Computed values

When a neutral Co-on-Ni antisite defect in tetragonal intermetallic RhCo2Ni [P4mm] (32-site supercell, all Δμ = 0 relative to the elemental phases) is calculated with r2SCAN, the formation energy E_f is -0.1 eV.